Compound  Space group  System  Theory  Remark  Result
La8GeSe4S3  #166  neutral vacancy on the La sublattice (next to 3 S and 3 Se), 32 atoms per supercell, pure elements as reference  DFT-HSE06  doubtful: it includes the strain energy of another functional's geometry  formation energy 2.22 eV
Zr2PtGa2  P4/mbm  Nb substituting for Zr, 1 in 12  MACE-MPA-0 (machine-learned potential)  -  substitution energy 0.92 eV
W2C  P-31m  Au substituting for W, 1 in 18  vdW-DF-C09  doubtful: it includes the strain energy of another functional's geometry  substitution energy 2.69 eV
NaLi3C2O6  #164  -  RPA@r2SCAN  -  formation energy -1.84 eV per atom
alpha-SnSe  Pnma  sheet, 3 layers  rev-vdW-DF2  -  mean electron effective mass 0.13 electron masses
La5Sn3Br  #193  neutral vacancy on the Sn sublattice, supercell size: 36 atoms  DFT-r2SCAN  -  mean outward shift of the defect site's first shell of neighbours 0.033 Å; largest shift of a host atom 0.160 Å
Hg3S2Te  Cc  -  DFT-r2SCAN  -  volume 29.0 Å³ per atom
(111)-oriented Sc2Ni6B surface  #225  8.6 Å thick film  DFT-r2SCAN  -  mean distance to the nearest neighbour 2.095 Å; distance between the film's outermost nuclei 6.737 Å; shortest distance between two atoms 1.932 Å
Nb4RhPt3  #123  -  rev-vdW-DF2  -  density of states within about 0.2 eV of the Fermi level 0.711 states/eV per atom
Ca2Al3  #43  -  PET-MAD-S 1.6 (machine-learned potential)  -  lowest optical phonon at the zone centre (negative if imaginary) 115.1 cm⁻¹
Ga3Al5N7As  #8  -  rev-vdW-DF2  -  density of states within about 0.4 eV of the Fermi level 0.032 states/eV per atom
Ag2CuAlTe4  #5  -  DFT-PBEsol  -  calculated band gap 0.00 eV
(100)-oriented Ba2Cu4Zn5 surface  #12  15.3 Å thick film  rev-vdW-DF2  -  density of states within about 0.2 eV of the Fermi level 0.465 states/eV per atom
BaRuV2O8  #164  -  MACE-MPA-0 (machine-learned potential)  without LO-TO splitting  highest zone-center phonon frequency 909 cm⁻¹
YbPd2Si2  #139  neutral vacancy on the Si sublattice, 25 atoms per supercell, pure elements as reference  MS-B86bl  doubtful: it includes the strain energy of another functional's geometry  formation energy 1.91 eV
(10-10)-oriented Cs3ClBr2 surface  #164  17.4 Å thick film  DFT-HSE06  -  mean distance to the nearest neighbour 3.487 Å; distance between the film's outermost nuclei 17.17 Å; shortest distance between two atoms 3.286 Å
BaPbCl4  P4/mmm  (101) surface, 8.2 Å film  v2-sregTM  -  electron affinity 3.42 eV
LaNiSiN  #129  -  SevenNet-l3i5 (machine-learned potential)  -  bulk modulus 137 GPa
Ti2MnPt2CuAl2  #115  neutral vacancy on the Cu sublattice, 32 atoms per supercell, pure elements as reference  DFT-PBEsol  -  formation energy 0.12 eV
(001)-oriented LaIrAl2 surface  #63  14.6 Å thick film  DFT-PBEsol  -  work function 3.83 eV
Zr6GeSb2  #157  -  DFT-r2SCAN  -  density of states within about 0.4 eV of the Fermi level 0.550 states/eV per atom
NbMoGe4  #12  -  vdW-DF3-opt1  -  density of states within about 0.4 eV of the Fermi level 0.340 states/eV per atom
(100)-oriented ZrPd5Ag2 surface  #139  4.0 Å thick film  EV93  doubtful  density of states within about 0.2 eV of the Fermi level 0.353 states/eV per atom
In2Ga2As3Sb  #42  substitutional Sn on the Sb site, site fraction 1/4  PET-OMat-S+D3(BJ) (machine-learned potential)  -  substitution energy 0.61 eV